DFT results

the reaction 1/2 [RuF5]2(g) + 5/6 B2H6(g) → Ru(s) + 5/3 BF3(g) + 5/2 H2(g)
functional: ωB97M(2) with measured sublimation enthalpies
remark: the same calculation in ωB97M-V missed its lab check
reaction enthalpy at 298 K: -10.06 eV

the reaction 1/2 [RhCl(PF3)2]2(g) + 1/2 chd(g) → Rh(s) + 1/2 C6H6(g) + 2 PF3(g) + HCl(g), chd: 1,3-cyclohexadiene
functional: CCSD(T) with measured sublimation enthalpies
reaction enthalpy at 298 K: 0.82 eV

reaction MoOCl4(g) + 3 H2(g) → Mo(s) + 4 HCl(g) + H2O(g)
functional: ωB97M(2) with measured sublimation enthalpies
remark: the same calculation in ωB97M-V missed its lab check
reaction enthalpy at 298 K: -0.41 eV

reaction Ir(acac)3(g) + 69/2 H2O2(g) → Ir(s) + 15 CO2(g) + 45 H2O(g), acac: acetylacetonate
functional: ωB97M(2) with measured sublimation enthalpies
remark: the same calculation in ωB97M-V missed its lab check
reaction enthalpy at 298 K: -113.94 eV